DFT results

interstitial O near the interface of SiO2 on the polar faces of 4H-SiC, 0.7 Å into the amorphous SiO2 from interface 1, the Si face, (0001), of 4H-SiC against SiO2, bonded to 1 C + 1 Si at charge +2, bonded to 1 Si at charge -2
functional: HSE
remark: one site in one model; one charge is only metastable; this method missed its lab check; includes rebonding
vertical level above valence band of 4H-SiC (charge -1 to 0): 1.09 eV
relaxation energy after the vertical transition (charge -1 to 0): 2.83 eV
mass-weighted displacement ΔQ between the charge states (0/-1): 3.8 amu^½ Å